DFT results

Task: estimate the r2SCAN, from the optical spectrum result for hexagonal B6RhRu2Tc (P-6m2, no. 187) (wavelength: 633, thickness: 10).
Answer: free-carrier plasma frequency ωp 3.85 eV

Task: estimate the r2SCAN+rVV10, from the optical spectrum result for Ac2SnTe4Se3 (Cmcm).
Answer: free-carrier plasma frequency ωp 5.44 eV

Task: estimate the PBEsol, from the optical spectrum result for cubic AlPdSi (F-43m, no. 216) (wavelength: 633, thickness: 10).
Answer: free-carrier plasma frequency ωp 7.30 eV

Q: What does PBEsol, from the optical spectrum give for tetragonal Ge2SnSr (P4/mmm, no. 123) (wavelength: 532, thickness: 10)?
A: The free-carrier plasma frequency ωp is 6.06 eV.

Q: What does r2SCAN+rVV10, from the optical spectrum give for KNaSn (P63/mmc)?
A: The free-carrier plasma frequency ωp is 4.75 eV.

Q: What does r2SCAN, from the optical spectrum give for rhombohedral BiSn2Te2 (R3m, no. 160)?
A: The free-carrier plasma frequency ωp is 5.74 eV.

Q: What does r2SCAN, from the optical spectrum give for PbNb5Se8 (C2/m)?
A: The free-carrier plasma frequency ωp is 1.82 eV.

Q: What does r2SCAN, from the optical spectrum give for tetragonal CdMgSr6 (P4/mmm, no. 123) (wavelength: 633, thickness: 10)?
A: The free-carrier plasma frequency ωp is 3.28 eV.

Q: What does r2SCAN+rVV10, from the optical spectrum give for trigonal Cl2Sc (P-3m1, no. 164)?
A: The free-carrier plasma frequency ωp is 3.60 eV.

Task: estimate the PBEsol, from the optical spectrum result for cubic IrPRu (F-43m, no. 216) (wavelength: 450, thickness: 10).
Answer: free-carrier plasma frequency ωp 8.19 eV

Task: estimate the r2SCAN, from the optical spectrum result for tetragonal B2BeOs4ReW2 (P4/mbm, no. 127) (wavelength: 633, thickness: 10).
Answer: free-carrier plasma frequency ωp 3.86 eV

Task: estimate the r2SCAN+rVV10, from the optical spectrum result for Rb2Ba2Pt (R-3m).
Answer: free-carrier plasma frequency ωp 2.95 eV

Task: estimate the r2SCAN, from the optical spectrum result for orthorhombic B4HfMn (Cmmm, no. 65) (wavelength: 633, thickness: 10).
Answer: free-carrier plasma frequency ωp 2.66 eV

Q: What does r2SCAN, from the optical spectrum give for KAlGe (P4/nmm)?
A: The free-carrier plasma frequency ωp is 2.00 eV.

Task: estimate the r2SCAN, from the optical spectrum result for trigonal HgLi8 (P-31m, no. 162).
Answer: free-carrier plasma frequency ωp 5.16 eV

Q: What does r2SCAN+rVV10, from the optical spectrum give for orthorhombic KNbO5Ta (Amm2, no. 38)?
A: The free-carrier plasma frequency ωp is 3.79 eV.

Task: estimate the r2SCAN, from the optical spectrum result for Sc2Au2Sn (P4/mbm).
Answer: free-carrier plasma frequency ωp 4.14 eV

Q: What does r2SCAN, from the optical spectrum give for Zr4P4S (I4/m)?
A: The free-carrier plasma frequency ωp is 4.18 eV.

Task: estimate the r2SCAN, from the optical spectrum result for cubic AlInPt (F-43m, no. 216).
Answer: free-carrier plasma frequency ωp 8.11 eV

Task: estimate the r2SCAN+rVV10, from the optical spectrum result for tetragonal KNi2Se2 (I4/mmm, no. 139).
Answer: free-carrier plasma frequency ωp 2.56 eV

Q: What does r2SCAN+rVV10, from the optical spectrum give for rhombohedral Hg11Sr3Te2 (R-3m, no. 166) (wavelength: 633, thickness: 10)?
A: The free-carrier plasma frequency ωp is 4.15 eV.

Q: What does r2SCAN, from the optical spectrum give for orthorhombic Ca2GeIn2Sr (Cmcm, no. 63)?
A: The free-carrier plasma frequency ωp is 2.75 eV.

Q: What does r2SCAN, from the optical spectrum give for PdAu2 (I4/mmm) (wavelength: 633, thickness: 10)?
A: The free-carrier plasma frequency ωp is 6.99 eV.

Task: estimate the PBEsol, from the optical spectrum result for CaZn2 (P6/mmm) (wavelength: 633, thickness: 10).
Answer: free-carrier plasma frequency ωp 6.46 eV